{"formula": "Zr in the symmetric tilt Σ3(112)/[1-10] GB of fcc Al", "case": "solute on the Al site 1.1 Å away from the interface plane, boundary area of 0.78 nm² per solute atom", "xc": "DFT-r2SCAN", "remark": "this method missed its lab check; may depend on the cell's size", "solute binding energy relative to a substitutional site in bulk Al, negative if bound [eV]": -0.60}